Task: estimate the r2SCAN with semicore states result for an In atom (bonded to 5 O at 2.03 to 2.26 Å) in In-Ga-Zn oxide (amorphous, 3:2:1 metal atomic ratio) (non-defective cell, melt-quench realization 4) (remark: such values missed their lab check, which had only other elements; a learned potential made the glass).
Answer: ¹¹⁵In NMR quadrupolar coupling parameter C_Q 235 MHz

Task: estimate the HSE06 on r2SCAN geometries result for an In atom (neighbours O at 2.06, 2.06, 2.07 and 2.17 Å; nearest metal Ga at 3.15 Å; 2.32 Å from the defect) at an O vacancy (charge +2; the missing O was bonded to 2 In and 1 Ga; nearest metals Ga at 2.0 Å, In at 2.3 Å, In at 2.6 Å, Ga at 2.9 Å and Ga at 3.7 Å) in amorphous In-Ga oxide (In:Ga = 2:1) (remark: such values missed their lab check, which had only other elements; a learned potential made the glass).
Answer: ¹¹⁵In NMR quadrupolar coupling parameter C_Q 229 MHz and EFG asymmetry parameter η 0.35

Task: estimate the HSE06 on r2SCAN geometries result for an In atom (bonded to 5 O; 3.52 Å from the defect) at an O vacancy (charge +2; the missing O was bonded to 3 In; nearest metals In at 2.3 Å, In at 2.4 Å, In at 2.4 Å, In at 3.2 Å and In at 3.5 Å) in amorphous indium zinc oxide with an atomic In:Zn ratio of 5:1 (remark: such values missed their lab check, which had only other elements; a learned potential made the glass; the sign means little, as η is near 1).
Answer: ¹¹⁵In NMR quadrupolar coupling parameter C_Q -302 MHz

Task: estimate the r2SCAN with semicore states result for an In atom (bonded to 5 O at 2.02 to 2.24 Å) in amorphous In-Ga-Zn oxide (In:Ga:Zn = 2:1:3) (defect-free, quenched sample 7) (remark: such values missed their lab check, which had only other elements; a learned potential made the glass; the sign means little, as η is near 1).
Answer: ¹¹⁵In NMR quadrupolar coupling parameter C_Q -251 MHz